Computed values

Calculations on a Zr-site vacancy in O<sub>4</sub>SiZr (No. 141) (spin magnetic moments of 0 and 1 μB in charge states -2 and -3, respectively) with HISS (remark: a lower electronic state was found; one charge is never the lowest (negative U); the carrier changes its orbital on the way; one vibration describes it poorly; such barriers missed their lab check, and real ones can be far lower) yield a Marcus barrier for electron capture in charge state -2 of 0.00 eV, a classical barrier to hole trapping by the defect in charge state -3, from configuration-coordinate curves of 0.38 eV and an E<sub>b</sub> (Marcus), hole capture, q = -3 of 0.14 eV. Calculations on In-site Sn paired with O-site N in GaInO<sub>4</sub>Zn (No. 10) (ordered cation sublattice, In site [6 O, avg. 2.19 Å] and O site [1 Ga + 3 In, avg. 2.15 Å], net moment 1 μB (charge +1) and 0 μB (charge 0)) with DFT (r2SCAN) (remark: the pair isn't bound at some charges; from an extrapolated curve; such barriers missed their lab check, and real ones can be far lower) yield a Marcus barrier for electron capture in charge state +1 of 0.23 eV, a classical barrier to hole trapping by the defect in charge state 0, from configuration-coordinate curves of 0.12 eV and an E<sub>b</sub> (Marcus), hole capture, q = 0 of 0.13 eV.